First-principles data

L12 Fe3Pt (Pm-3m), Co substituting for Pt, 1 in 8 / PBEsol / near-Fermi-level density of states (DOS, window half-width ≈ 0.4 eV): 1.279 states/eV per atom / electron spin polarization in an energy window around E_F: -25.21 % / cell spin magnetic moment: 65.62 Bohr magnetons / largest local magnetic moment (spin contribution): 2.608 Bohr magnetons
Cu2HgSnSe2S2 (Fmm2) / PBEsol / mixing enthalpy with respect to I-42m Cu2HgSnSe4 and I-42m Cu2HgSnS4: 5.577 meV atom⁻¹